Simulation summary

We ran CHGNet 0.3.0 (machine-learned potential) on Ge1 Te1 (P6_3mc, No. 186) and found that its E − E_rocksalt is 122.6 meV/atom. We ran RPBE on PbTe (P63/mmc) (remark: doubtful: it includes the strain energy of another functional's geometry) and found that its E − E_rocksalt is 59.52 meV/atom. We ran DFT-r2SCAN on Ge1 S1 (F-43m, No. 216) (remark: doubtful: it includes the strain energy of another functional's geometry) and found that its E − E_rocksalt is 314.6 meV/atom. We ran DFT-PBE on Cl1 K1 (P6_3/mmc, No. 194) and found that its E − E_rocksalt is 41.27 meV/atom. When wurtzite CdTe (P6_3mc, No. 186) is calculated with DFT-PBE, the E − E_rocksalt is -175.6 meV/atom. When GeSb (P63/mmc) is calculated with MACE-MPA-0 (machine-learned potential), the E − E_rocksalt is 34.97 meV/atom. We ran DFT-PBE on WC-type NbN (P-6m2) (remark: doubtful: it includes the strain energy of another functional's geometry) and found that its E − E_rocksalt is -174.8 meV/atom. When Pb1 Se1 (Cmcm, No. 63) is calculated with PET-MAD-S 1.6 (machine-learned potential) (remark: doubtful: it includes the strain energy of another functional's geometry), the E − E_rocksalt is 39.97 meV/atom.